First-principles data

## monoclinic InPS$_2$Se$_2$ (space group C2)
r²SCAN results
calculated bandgap: 2.2 eV

## Ti12Fe3Co (space group C2/m)
r²SCAN results
E$_f$: -0.1 eV per atom

## orthorhombic Au$_5$Hf (space group Cmmm)
GGA-PBEsol results
K$_0$: 168 GPa

## rhombohedral H$_6$Li$_4$Os (space group R-3c), Co replacing Os ($\mathrm{Co_{Os}}$), substitution level 1/4
HSE results
remark: doubtful: it includes the strain energy of another functional's geometry
substitution energy: 1.6 eV